crystal; space group; case; expt.; functional; result
Cu2Ni5Ru; P-6m2, no. 187; 10 GPa; -; r2SCAN; mean atomic volume 11 Å³ per atom
C15 Pt2Pu; -; -; formation enthalpy -190 kJ/mol, or -0.656 eV/atom (298 K, Knudsen effusion mass spectrometry); LDA; formation energy per atom -0.9 eV atom⁻¹
BaHf2O6Pb; Pmm2, no. 25; strained +6.75% in shear between [001] and [010]; -; PBEsol; conduction-band effective mass 0.96 mₑ
Mn5Pt; Cmmm, no. 65; -; -; PBEsol; d_max from Pt to its first coordination shell 2.591 Å
Li4Zn3; R-3m, no. 166; initially C2/m; -; r2SCAN; "average DOS within approximately ±0.2 eV of the Fermi level 0.322 states/eV per atom; ΔE relative to I4/mmm -65.06 meV per atom"
Au3Mg4Pb; R-3m, no. 166; -; -; WC; average DOS within approximately ±0.2 eV of the Fermi level 0.326 states/eV per atom
SrAuSi2; Cmcm; -; -; SevenNet-0 (machine-learned potential); formation energy per atom -0.5 eV atom⁻¹
Ag3NbZn2; P4/mmm, no. 123; lattice fixed to that of NbPd3Zn2; -; BEEF-vdW; average DOS within approximately ±0.2 eV of the Fermi level 0.514 states/eV per atom
Cd3MgS6Zn2; P3m1, no. 156; -; -; PET-OMAD-S+D3(BJ) (machine-learned potential); mean atomic volume 22 Å³ per atom
GePdPtSi; Pm, no. 6; -; -; SCAN; average DOS within approximately ±0.2 eV of the Fermi level 0.248 states/eV per atom
Cr2F8NiSr; Cmmm, no. 65; -; -; PBEsol+DMFT; computed E_gap 3.4 eV
AgCaCoSi2; I-4m2, no. 119; lattice fixed to that of CaCoCuSi2; -; HSE06; "isotropic aggregate VS 3.643 km/s; Debye temperature from elastic constants 485.6 K"